According to M05, rhombohedral Zn5Se3Te2 in No. 160 has a calculated widest DOS gap near the Fermi level EF of 2.335 eV and a calculated gap between the highest occupied and lowest unoccupied levels of 2.335 eV.
According to DD-r²SCANH, Na substituting for K (Na_{K}) in hexagonal K2HfH6 in No. 189 (1 out of 12) has a calculated widest DOS gap near the Fermi level EF of 6.128 eV and a calculated gap between the highest occupied and lowest unoccupied levels of 6.128 eV.
At the DFT (r2SCAN) level, Sr substituting for Y (Sr_{Y}) in tetragonal YSc2In3N6 in No. 123 (1 out of 4) (remark: doubtful: the moment doesn't fit the electron count, so bands are partly filled on this k-mesh) shows a calculated widest DOS gap near the Fermi level EF of 0.781 eV and a calculated gap between the highest occupied and lowest unoccupied levels of 0.000 eV.
At the HISS level, Cr substituting for Si in Ba3SiO5 in I4/mcm (1 in 4) shows a calculated widest DOS gap near the Fermi level EF of 4.537 eV, a calculated gap between the highest occupied and lowest unoccupied levels of 4.537 eV, a total magnetic moment per cell of 2 Bohr magnetons and a largest single-site spin moment (m_max) of 1.639 Bohr magnetons.
At the hybrid DFT (HSE06) level, a neutral Al vacancy in InGa2AlO6 in R-3 (40-atom cell) shows a calculated widest DOS gap near the Fermi level EF of 3.233 eV, a calculated gap between the highest occupied and lowest unoccupied levels of 0.342 eV, a total magnetic moment per cell of 3 Bohr magnetons and a largest single-site spin moment (m_max) of 0.359 Bohr magnetons.
According to mTASK, neutral O in an interstitial position (O_{i}) in monoclinic Ge4STe3 in No. 8 (32-site supercell) has a calculated widest DOS gap near the Fermi level EF of 0.330 eV and a calculated gap between the highest occupied and lowest unoccupied levels of 0.330 eV.
According to hybrid DFT (HSE06), triclinic In2Ga5As2Sb5 in No. 1 has a calculated widest DOS gap near the Fermi level EF of 0.301 eV and a calculated gap between the highest occupied and lowest unoccupied levels of 0.301 eV.
According to hybrid DFT (HSE06), I substituting for S (site 1 of 6) in CdZn7S6Se2 in Cm (1 in 12) (remark: doubtful: the cell, or its vacuum, may be too small for this result) has a calculated widest DOS gap near the Fermi level EF of 2.153 eV.
At the DD-r²SCANH level, P substituting for S (P_{S}) in orthorhombic MoSTe in No. 62 (1 out of 8) (remark: doubtful: a missing or small moment may come from starting with too little spin, or none) shows a calculated widest DOS gap near the Fermi level EF of 0.601 eV, a calculated gap between the highest occupied and lowest unoccupied levels of 0.000 eV, a total magnetic moment per cell of 0.000 Bohr magnetons and a largest single-site spin moment (m_max) of 0.000 Bohr magnetons.
According to DFT (r2SCAN), Ge substituting for In (Ge_{In}) (site 2 of 2) in orthorhombic Sc4In3N7 in No. 71 (1 out of 6) has a calculated widest DOS gap near the Fermi level EF of 1.748 eV and a calculated gap between the highest occupied and lowest unoccupied levels of 0.000 eV.
When Cu3AsS4 (Pmn21) is measured, the band gap is 1.28 eV (enargite). At the HSEsol+SOC level, enargite Cu3AsS4 (remark: doubtful) shows a calculated widest DOS gap near the Fermi level EF of 1.277 eV.
At the r²SCAN-L level, Ge substituting for Si (Ge_{Si}) (site 1 of 6) in triclinic PtSi3As2 in No. 1 (1 out of 18) shows a calculated widest DOS gap near the Fermi level EF of 0.427 eV and a calculated gap between the highest occupied and lowest unoccupied levels of 0.427 eV.